According to r²SCAN on a learned potential's geometries, one additional F atom incorporated in an amorphous Ta$_{50}$C$_{25}$N$_{25}$ matrix (mean over cells) (remark: a learned potential made the glass; too high, as those sites weren't relaxed in DFT) has a median energy of the non-lowest sites above the most stable of 2.62 eV.
At the r²SCAN on a learned potential's geometries level, one additional C atom incorporated in an amorphous Ta$_{4}$N$_{5}$ matrix (mean over cells) (remark: a learned potential made the glass; too high, as those sites weren't relaxed in DFT) shows a median energy of the non-lowest sites above the most stable of 3.68 eV.